crystal & case & method & remark & ¹⁷O quadrupolar coupling constant C_Q [MHz] & electric field gradient asymmetry parameter \\
\hline
a-InGaZnO4 (cooling rate 270 K/ps) & O atom (bonded to 1 In, 2 Ga and 1 Zn; 2.96 Å from the defect) at interstitial H (charge -1; as H on metal; nearest metals Zn at 1.7 Å, In at 2.0 Å, Zn at 2.1 Å, Ga at 2.7 Å and Ga at 3.4 Å) & DFT (r2SCAN) & such values missed their lab check; a learned potential made the glass; usually not the lowest form at this charge & -3.29 & 0.69 \\